Relaxed structures from a DFT study of the etch step (*Ge)(*GeF)2GeF + HCl(g) → (*Ge)(*GeF)GeClF + *GeHF (HCl breaking the Ge-Ge chain bond) on Ge(110), with one F on each top Ge atom

They can include metastable forms, forms that only their symmetry keeps from distorting, and reference structures, such as a clean host or a free molecule. Many lattices were held, and may come from another functional. Learned potentials proposed many of the starting structures, and made any amorphous part.

A slab (1 Cl, 12 F, 60 Ge and 13 H atoms), relaxed in r2SCAN+rVV10 with the first 24 atoms held:
86
Lattice="11.9997 0 0 0 11.3135 0 0 0 25" pbc="T T F"
H 2 0.518 6
H 6 0.518 6
H 10 0.518 6
H 0 3.724 6
H 4 3.724 6
H 8 3.724 6
H 2 6.175 6
H 6 6.175 6
H 10 6.175 6
H 0 9.381 6
H 4 9.381 6
H 8 9.381 6
Ge 2 1.414 7.253
Ge 6 1.414 7.253
Ge 10 1.414 7.253
Ge 0 2.828 7.253
Ge 4 2.828 7.253
Ge 8 2.828 7.253
Ge 2 7.071 7.253
Ge 6 7.071 7.253
Ge 10 7.071 7.253
Ge 0 8.485 7.253
Ge 4 8.485 7.253
Ge 8 8.485 7.253
Ge 4 4.248 9.232
Ge 7.997 4.249 9.227
Ge 11.997 4.246 9.241
Ge 1.999 5.661 9.244
Ge 5.998 5.662 9.24
Ge 9.996 5.662 9.241
Ge 0.002 9.896 9.237
Ge 3.998 9.895 9.241
Ge 8.002 9.9 9.241
Ge 2 11.31 9.234
Ge 5.998 11.306 9.233
Ge 10.003 11.311 9.238
Ge 2.001 1.414 11.226
Ge 5.998 1.406 11.227
Ge 9.993 1.411 11.235
Ge 4.001 2.825 11.216
Ge 7.993 2.824 11.205
Ge 11.997 2.826 11.235
Ge 5.999 7.072 11.243
Ge 9.994 7.075 11.243
Ge -0.001 8.484 11.235
Ge 4.002 8.493 11.25
Ge 2.002 7.069 11.251
Ge 7.994 8.499 11.253
Ge 2.005 0 13.222
Ge 9.989 0.008 13.245
Ge 0 4.235 13.239
Ge 3.997 4.223 13.218
Ge 7.997 4.229 13.197
Ge 5.996 5.646 13.239
Ge 9.997 5.647 13.236
Ge 11.996 9.914 13.22
Ge 6 0.057 13.269
Ge 2.001 5.655 13.258
Ge 4.018 9.913 13.252
Ge 7.98 9.906 13.271
Ge 1.986 1.415 15.22
Ge 9.995 1.439 15.243
Ge 0 2.808 15.237
Ge 3.966 2.82 15.229
Ge 8.015 2.841 15.208
Ge 1.991 7.112 15.243
Ge 5.994 7.065 15.248
Ge 10.019 7.083 15.225
Ge 4.006 8.467 15.24
Ge 11.994 8.49 15.204
Ge 5.999 1.485 15.297
Ge 8.003 8.437 15.259
F 8.129 4.082 16.437
F 6.027 0.227 16.502
F 3.831 4.036 16.475
F 1.993 0.33 16.581
F 9.964 0.371 16.616
F 0.029 3.871 16.614
F 5.964 5.993 16.635
F 10.118 6.069 16.635
F 4.004 9.506 16.636
F 11.957 9.553 16.583
F 1.951 6.107 16.661
F 8.027 9.465 16.66
H 6.039 4.004 17.96
Cl 6.021 2.754 18.263

A slab (1 Cl, 12 F, 60 Ge and 13 H atoms), relaxed in r2SCAN+rVV10 with the first 24 atoms held:
86
Lattice="11.9997 0 0 0 11.3135 0 0 0 25" pbc="T T F"
H 2 0.518 6
H 6 0.518 6
H 10 0.518 6
H 0 3.724 6
H 4 3.724 6
H 8 3.724 6
H 2 6.175 6
H 6 6.175 6
H 10 6.175 6
H 0 9.381 6
H 4 9.381 6
H 8 9.381 6
Ge 2 1.414 7.253
Ge 6 1.414 7.253
Ge 10 1.414 7.253
Ge 0 2.828 7.253
Ge 4 2.828 7.253
Ge 8 2.828 7.253
Ge 2 7.071 7.253
Ge 6 7.071 7.253
Ge 10 7.071 7.253
Ge 0 8.485 7.253
Ge 4 8.485 7.253
Ge 8 8.485 7.253
Ge 10.001 0.007 9.245
Ge 3.998 4.247 9.227
Ge 7.996 4.236 9.243
Ge 11.995 4.237 9.241
Ge 6.002 5.653 9.222
Ge 9.997 5.653 9.233
Ge 4 9.904 9.235
Ge 8.008 9.903 9.248
Ge 11.994 9.903 9.228
Ge 1.996 11.306 9.227
Ge 1.992 5.661 9.252
Ge 6.004 11.312 9.254
Ge 1.996 1.403 11.218
Ge 3.994 2.807 11.196
Ge 8.001 2.811 11.241
Ge 11.997 2.817 11.236
Ge 6.017 7.093 11.188
Ge 10.004 7.074 11.22
Ge 3.998 8.481 11.22
Ge 11.992 8.51 11.23
Ge 5.999 1.395 11.28
Ge 9.993 1.395 11.264
Ge 1.985 7.089 11.252
Ge 8.013 8.501 11.26
Ge 3.994 4.277 13.12
Ge 5.999 5.651 13.138
Ge 2.014 0.005 13.225
Ge 0.034 4.239 13.221
Ge 8.001 4.249 13.216
Ge 10.023 5.64 13.199
Ge 3.968 9.853 13.244
Ge 11.972 9.951 13.213
Ge 9.96 0.022 13.304
Ge 1.993 5.693 13.269
Ge 7.993 9.835 13.342
Ge 5.966 11.254 13.279
Ge 2.147 1.441 15.205
Ge 0.129 2.824 15.214
Ge 5.928 6.976 15.17
Ge 10.024 7.034 15.198
Ge 3.97 8.395 15.218
Ge 11.947 8.52 15.175
Ge 10.098 1.506 15.29
Ge 8.075 2.915 15.275
Ge 3.848 3.196 15.277
Ge 1.912 7.133 15.297
Ge 7.964 8.289 15.328
Ge 6.524 1.019 15.46
F 7.861 11.201 15.772
H 5.137 3.183 16.091
F 2.895 4.448 16.062
F 5.728 5.79 16.444
F 10.144 5.901 16.516
F 11.9 9.602 16.538
F 2.149 0.351 16.563
F 0.121 3.863 16.609
F 7.939 4.013 16.614
F 4.094 9.408 16.63
F 10.245 0.593 16.76
F 1.671 6.461 16.879
F 7.944 8.953 16.935
Cl 5.367 0.692 17.213

A slab (1 Cl, 12 F, 60 Ge and 13 H atoms), relaxed in r2SCAN+rVV10 with the first 24 atoms held:
86
Lattice="11.9997 0 0 0 11.3135 0 0 0 25" pbc="T T F"
H 2 0.518 6
H 6 0.518 6
H 10 0.518 6
H 0 3.724 6
H 4 3.724 6
H 8 3.724 6
H 2 6.175 6
H 6 6.175 6
H 10 6.175 6
H 0 9.381 6
H 4 9.381 6
H 8 9.381 6
Ge 2 1.414 7.253
Ge 6 1.414 7.253
Ge 10 1.414 7.253
Ge 0 2.828 7.253
Ge 4 2.828 7.253
Ge 8 2.828 7.253
Ge 2 7.071 7.253
Ge 6 7.071 7.253
Ge 10 7.071 7.253
Ge 0 8.485 7.253
Ge 4 8.485 7.253
Ge 8 8.485 7.253
Ge 0 4.245 9.242
Ge 4 4.249 9.228
Ge 8 4.25 9.227
Ge 2 5.662 9.244
Ge 5.999 5.661 9.24
Ge 9.999 5.662 9.244
Ge 0 9.895 9.237
Ge 3.998 9.897 9.24
Ge 8 9.896 9.242
Ge 1.998 11.31 9.235
Ge 6 11.307 9.234
Ge 10.001 11.308 9.234
Ge 2.006 1.413 11.227
Ge 6.002 1.405 11.227
Ge 9.998 1.408 11.228
Ge 0.001 2.823 11.236
Ge 4.007 2.824 11.207
Ge 7.999 2.822 11.202
Ge 2.003 7.071 11.249
Ge 5.999 7.074 11.241
Ge 9.996 7.07 11.25
Ge -0.001 8.482 11.232
Ge 4.002 8.494 11.249
Ge 7.996 8.493 11.253
Ge 0.001 4.232 13.24
Ge 4.004 4.224 13.203
Ge 7.998 4.225 13.195
Ge 2.005 5.646 13.247
Ge 6.001 5.646 13.235
Ge 9.997 5.645 13.248
Ge 0.001 9.908 13.216
Ge 2.009 11.31 13.225
Ge 9.992 11.309 13.227
Ge 6.003 0.055 13.271
Ge 4.023 9.908 13.257
Ge 7.98 9.903 13.265
Ge 1.998 1.423 15.217
Ge 10.002 1.425 15.216
Ge 0 2.802 15.236
Ge 3.974 2.829 15.212
Ge 8.028 2.835 15.203
Ge 1.995 7.093 15.235
Ge 6.003 7.063 15.246
Ge 10.019 7.092 15.235
Ge 0.007 8.483 15.199
Ge 4.009 8.454 15.247
Ge 6.003 1.49 15.297
Ge 8.005 8.449 15.259
F 3.846 4.062 16.444
F 8.163 4.083 16.421
F 6.017 0.251 16.519
F 2.047 0.347 16.584
F 9.965 0.35 16.584
F 11.995 3.868 16.61
F 5.99 5.984 16.629
F 4.016 9.489 16.644
F 0.011 9.562 16.567
F 1.921 6.087 16.65
F 10.101 6.091 16.654
F 8.017 9.482 16.657
H 6.012 4.071 17.909
Cl 6.021 2.831 18.252

A slab (1 Cl, 12 F, 60 Ge and 13 H atoms), relaxed in r2SCAN+rVV10 with the first 24 atoms held:
86
Lattice="11.9997 0 0 0 11.3135 0 0 0 25" pbc="T T F"
H 2 0.518 6
H 6 0.518 6
H 10 0.518 6
H 0 3.724 6
H 4 3.724 6
H 8 3.724 6
H 2 6.175 6
H 6 6.175 6
H 10 6.175 6
H 0 9.381 6
H 4 9.381 6
H 8 9.381 6
Ge 2 1.414 7.253
Ge 6 1.414 7.253
Ge 10 1.414 7.253
Ge 0 2.828 7.253
Ge 4 2.828 7.253
Ge 8 2.828 7.253
Ge 2 7.071 7.253
Ge 6 7.071 7.253
Ge 10 7.071 7.253
Ge 0 8.485 7.253
Ge 4 8.485 7.253
Ge 8 8.485 7.253
Ge 0 4.246 9.239
Ge 4 4.249 9.233
Ge 8.001 4.246 9.235
Ge 2.001 5.661 9.24
Ge 6.001 5.66 9.241
Ge 9.999 5.66 9.239
Ge 0 9.896 9.238
Ge 3.999 9.895 9.242
Ge 8.001 9.897 9.241
Ge 2 11.31 9.236
Ge 6 11.306 9.23
Ge 10 11.31 9.236
Ge 2.005 1.413 11.228
Ge 6.001 1.415 11.212
Ge 10 1.413 11.23
Ge 0.002 2.825 11.231
Ge 4.004 2.828 11.218
Ge 8 2.827 11.224
Ge 2.002 7.066 11.245
Ge 6 7.071 11.243
Ge 9.996 7.068 11.242
Ge -0.001 8.482 11.236
Ge 4 8.49 11.249
Ge 7.997 8.494 11.25
Ge 2.007 0.004 13.229
Ge 9.999 0.004 13.231
Ge 5.999 0.05 13.235
Ge 0.002 4.23 13.236
Ge 4.01 4.219 13.228
Ge 7.995 4.221 13.233
Ge 2.007 5.639 13.24
Ge 9.998 5.642 13.239
Ge 6.002 5.65 13.241
Ge 0.003 9.909 13.224
Ge 4.016 9.911 13.252
Ge 7.986 9.917 13.251
Ge 2.003 1.43 15.225
Ge 10.006 1.427 15.229
Ge 0.002 2.807 15.236
Ge 3.991 2.822 15.247
Ge 1.999 7.09 15.219
Ge 6.007 7.081 15.239
Ge 10.014 7.096 15.215
Ge 0.01 8.477 15.205
Ge 4.007 8.461 15.24
Ge 8.008 8.464 15.234
Ge 6.002 1.453 15.264
Ge 8.017 2.818 15.251
F 6.007 0.14 16.429
F 3.904 4.014 16.512
F 8.098 3.991 16.533
F 2.038 0.351 16.592
F 9.997 0.352 16.599
F 0 3.879 16.606
F 6.015 6.017 16.617
F 1.946 6.07 16.627
F 10.048 6.069 16.62
F 0.016 9.545 16.58
F 8.052 9.484 16.645
F 3.981 9.479 16.652
Cl 5.955 2.434 18.388
H 5.971 1.153 18.462

A slab (1 Cl, 12 F, 60 Ge and 13 H atoms), relaxed in r2SCAN+rVV10 with the first 24 atoms held:
86
Lattice="11.9997 0 0 0 11.3135 0 0 0 25" pbc="T T F"
H 2 0.518 6
H 6 0.518 6
H 10 0.518 6
H 0 3.724 6
H 4 3.724 6
H 8 3.724 6
H 2 6.175 6
H 6 6.175 6
H 10 6.175 6
H 0 9.381 6
H 4 9.381 6
H 8 9.381 6
Ge 2 1.414 7.253
Ge 6 1.414 7.253
Ge 10 1.414 7.253
Ge 0 2.828 7.253
Ge 4 2.828 7.253
Ge 8 2.828 7.253
Ge 2 7.071 7.253
Ge 6 7.071 7.253
Ge 10 7.071 7.253
Ge 0 8.485 7.253
Ge 4 8.485 7.253
Ge 8 8.485 7.253
Ge 2.003 0.003 9.24
Ge 6.003 0.005 9.241
Ge 10.002 0.005 9.241
Ge 0.001 4.241 9.236
Ge 3.999 4.24 9.241
Ge 8.001 4.24 9.242
Ge 2 5.655 9.236
Ge 6 5.65 9.233
Ge 10.001 5.654 9.236
Ge 0.001 9.902 9.24
Ge 4.003 9.905 9.231
Ge 8.002 9.906 9.23
Ge 2.009 1.413 11.242
Ge 6.005 1.416 11.243
Ge 10.001 1.415 11.243
Ge 0.006 2.826 11.232
Ge 4.007 2.837 11.247
Ge 2.007 7.07 11.231
Ge 6.004 7.064 11.224
Ge 10 7.068 11.23
Ge 0.002 8.481 11.234
Ge 4.008 8.482 11.215
Ge 8 8.482 11.21
Ge 8.001 2.838 11.25
Ge 0.008 4.253 13.219
Ge 2.014 5.661 13.234
Ge 9.999 5.656 13.232
Ge 0.006 9.89 13.235
Ge 4.012 9.877 13.218
Ge 8.002 9.881 13.21
Ge 2.012 11.3 13.236
Ge 6.006 11.307 13.241
Ge 10.002 11.303 13.239
Ge 7.987 4.25 13.261
Ge 4.024 4.252 13.255
Ge 6.006 5.708 13.26
Ge 1.999 1.434 15.218
Ge 6.009 1.415 15.248
Ge 10.022 1.433 15.224
Ge 0.012 2.824 15.2
Ge 4.008 2.801 15.245
Ge 1.999 7.085 15.232
Ge 10.011 7.082 15.225
Ge 0.004 8.467 15.234
Ge 3.987 8.48 15.232
Ge 8.028 8.481 15.218
Ge 8.014 2.799 15.253
Ge 6.008 7.125 15.292
F 6.024 5.869 16.499
F 3.877 9.701 16.476
F 8.15 9.708 16.456
F 6.008 0.327 16.622
F 1.945 0.416 16.627
F 10.084 0.422 16.638
F 3.988 3.84 16.639
F 8.049 3.834 16.649
F 0.018 3.893 16.574
F 2.028 6.011 16.601
F 9.994 6.013 16.598
F 0.004 9.541 16.603
H 6.013 9.646 17.963
Cl 6.027 8.398 18.274

A slab (1 Cl, 12 F, 60 Ge and 13 H atoms), relaxed in r2SCAN+rVV10 with the first 24 atoms held:
86
Lattice="11.9997 0 0 0 11.3135 0 0 0 25" pbc="T T F"
H 2 0.518 6
H 6 0.518 6
H 10 0.518 6
H 0 3.724 6
H 4 3.724 6
H 8 3.724 6
H 2 6.175 6
H 6 6.175 6
H 10 6.175 6
H 0 9.381 6
H 4 9.381 6
H 8 9.381 6
Ge 2 1.414 7.253
Ge 6 1.414 7.253
Ge 10 1.414 7.253
Ge 0 2.828 7.253
Ge 4 2.828 7.253
Ge 8 2.828 7.253
Ge 2 7.071 7.253
Ge 6 7.071 7.253
Ge 10 7.071 7.253
Ge 0 8.485 7.253
Ge 4 8.485 7.253
Ge 8 8.485 7.253
Ge 2.001 0.005 9.243
Ge 0.001 4.238 9.239
Ge 4.001 4.236 9.243
Ge 7.999 4.248 9.225
Ge 1.999 5.654 9.235
Ge 5.995 5.653 9.224
Ge 0.006 9.903 9.229
Ge 3.994 9.901 9.248
Ge 8 9.904 9.236
Ge 10.004 11.305 9.229
Ge 5.997 0 9.253
Ge 10.005 5.663 9.253
Ge 10.002 1.401 11.221
Ge 0.002 2.814 11.231
Ge 3.999 2.811 11.241
Ge 8.007 2.809 11.192
Ge 1.994 7.075 11.224
Ge 5.98 7.094 11.191
Ge 0.006 8.512 11.231
Ge 7.998 8.483 11.225
Ge 2.007 1.395 11.26
Ge 6.003 1.397 11.279
Ge 10.012 7.092 11.252
Ge 3.985 8.503 11.262
Ge 8.009 4.28 13.114
Ge 6.002 5.652 13.143
Ge 9.983 0.005 13.231
Ge 4 4.249 13.216
Ge 11.969 4.235 13.215
Ge 1.977 5.64 13.203
Ge 0.026 9.952 13.216
Ge 2.038 0.023 13.3
Ge 10.011 5.689 13.261
Ge 4.008 9.84 13.343
Ge 8.029 9.85 13.253
Ge 6.035 11.26 13.283
Ge 9.844 1.445 15.209
Ge 11.863 2.825 15.21
Ge 1.976 7.037 15.201
Ge 6.069 6.977 15.176
Ge 8.037 8.387 15.229
Ge 0.048 8.517 15.176
Ge 1.892 1.505 15.286
Ge 3.913 2.914 15.275
Ge 8.134 3.192 15.266
Ge 10.093 7.115 15.294
Ge 4.036 8.294 15.326
Ge 5.467 1.021 15.466
F 4.125 11.202 15.761
H 6.815 3.141 16.033
F 9.03 4.451 16.099
F 6.251 5.787 16.449
F 1.864 5.915 16.527
F 0.079 9.594 16.543
F 9.839 0.372 16.58
F 11.866 3.882 16.592
F 4.045 4.017 16.61
F 7.926 9.406 16.637
F 1.74 0.578 16.747
F 10.356 6.424 16.862
F 4.056 8.956 16.934
Cl 6.607 0.673 17.226

A slab (1 Cl, 12 F, 60 Ge and 13 H atoms), relaxed in r2SCAN+rVV10 with the first 24 atoms held:
86
Lattice="11.9997 0 0 0 11.3135 0 0 0 25" pbc="T T F"
H 2 0.518 6
H 6 0.518 6
H 10 0.518 6
H 0 3.724 6
H 4 3.724 6
H 8 3.724 6
H 2 6.175 6
H 6 6.175 6
H 10 6.175 6
H 0 9.381 6
H 4 9.381 6
H 8 9.381 6
Ge 2 1.414 7.253
Ge 6 1.414 7.253
Ge 10 1.414 7.253
Ge 0 2.828 7.253
Ge 4 2.828 7.253
Ge 8 2.828 7.253
Ge 2 7.071 7.253
Ge 6 7.071 7.253
Ge 10 7.071 7.253
Ge 0 8.485 7.253
Ge 4 8.485 7.253
Ge 8 8.485 7.253
Ge 1.999 0.015 9.249
Ge 9.996 0.011 9.23
Ge 0.016 4.229 9.241
Ge 7.996 4.242 9.241
Ge 5.988 5.642 9.221
Ge 10.019 5.628 9.223
Ge 3.997 9.909 9.241
Ge 7.998 9.911 9.218
Ge 11.994 9.921 9.215
Ge 5.993 0.019 9.26
Ge 4.001 4.22 9.261
Ge 2.007 5.656 9.253
Ge 8.039 8.396 11.124
Ge 2.006 1.437 11.248
Ge 10 1.427 11.223
Ge 7.999 2.829 11.244
Ge 10.042 7.025 11.215
Ge 1.966 7.098 11.241
Ge 5.994 7.062 11.2
Ge 3.99 8.48 11.231
Ge 11.995 8.517 11.198
Ge 6.004 1.404 11.298
Ge 11.998 2.849 11.266
Ge 3.995 2.853 11.307
Ge 8.107 9.729 13.119
Ge 7.968 4.258 13.238
Ge 3.884 4.372 13.242
Ge 5.957 5.656 13.191
Ge 4.008 9.879 13.244
Ge 0.034 9.955 13.174
Ge 6.125 11.09 13.162
Ge 9.995 11.294 13.189
Ge 2.054 0.05 13.26
Ge 11.972 4.234 13.305
Ge 9.976 5.675 13.272
Ge 1.892 5.764 13.291
F 5.147 2.191 14.364
Ge 6.408 1.123 15.174
Ge 10.081 1.389 15.185
Ge 8.146 2.818 15.217
Ge 5.949 7.069 15.171
Ge 7.955 8.434 15.186
Ge 3.965 8.455 15.235
Ge 11.951 8.597 15.184
Ge 2.119 1.448 15.287
Ge 0.06 2.749 15.288
Ge 10.004 7.143 15.264
Ge 1.903 7.208 15.328
Ge 3.58 3.372 15.433
F 2.192 4.422 15.911
F 7.761 9.738 16.35
F 5.903 5.939 16.509
F 11.889 9.747 16.493
F 2.16 0.32 16.615
F 9.851 0.363 16.58
H 4.579 3.619 16.551
F 7.992 3.8 16.645
F 10.072 6.074 16.635
F 11.709 3.696 16.706
F 4.065 9.429 16.675
Cl 5.469 0.696 17.025
F 1.809 6.647 16.972
